Calculated properties

PBEsol run on Ba₃FeBi₂O₉ (P3̄m1, trigonal) finished: C13 = 86.41 GPa, C33 = 197.0 GPa, C44 = 71.19 GPa, max. atomic spin moment m_s = 2.649 μ_B, Hill-averaged Poisson ratio = 0.288, polycrystalline longitudinal elastic wave velocity v_l = 5.207 km/s